Tl6TeO6 (R-3), (0001) surface, 3.7 Å film by DFT-PBE => electron affinity χ 2.0 eV
ordered HfGe0.5Si1.5N4 (Pm) by vdW-DF (remark: doubtful) => hole effective mass (harmonic mean over directions) 2.088 mₑ